When Sn substituting for As in Ti4AuAsN2 (P-6m2) (1 in 4) is calculated with r2SCAN, the ΔE_sub is 1.86 eV.

When a neutral Se vacancy in a sheet of PdSeO3 (40-atom cell) is calculated with PBEsol, the total spin moment ms of the cell is 2 μB and the maximum local spin moment is 0.415 μB.

We ran r2SCAN on Nb3Au2 (I4/mmm) and found that its density of states within about 0.4 eV of the Fermi energy is 0.616 states/eV per atom.

We ran PBEsol on YSrO₄ (C2/m, no. 12) and found that its bulk modulus B0 is 71 GPa.